{"compound": "Ba2ZrRuO6", "space_group": "I4/mmm", "system": "F substituting for O, 1 in 18", "method": "r2SCAN meta-GGA", "lattice constant a [angstrom]": 5.823, "c [angstrom]": 8.186, "doped-site bond distance d_avg, averaged over the 2 nearest neighbours [angstrom]": 2.164, "relative change in volume per atom [%]": 0.874}
{"compound": "francium arsenide (Fr3As)", "space_group": "P63/mmc, #194", "system": "(0001) slab, 5.7 Å film", "method": "v2-sregTM", "mean density of states in a window of roughly ±0.2 eV centred on EF [states/eV per atom]": 1.015}
{"compound": "Ta2RuPt intermetallic", "space_group": "I4/mmm, #139", "system": "(100) slab, 6.1 Å film", "method": "MACE-MPA-0 (machine-learned potential)", "specific surface energy [J m-2]": 2.71}
{"compound": "rhodium germanide (Rh3Ge2)", "space_group": "P-3m1, #164", "system": "neutral missing Rh atom (v_Rh) (12-fold site), 30-atom cell, Ge-rich", "method": "DFT (PBEsol)", "E_form [eV]": 0.71}